Calculated properties

SnTa(PO4)3 in #161
functional: r2SCAN
ρ: 3.98 g/cm3

CsBeVTe3 in #11
functional: r2SCAN+rVV10
V-projected spin moment magnitude from a calculation with spin-orbit coupling: 2.08 μB
total spin magnetic moment with spin-orbit coupling: 2.01 μB per formula unit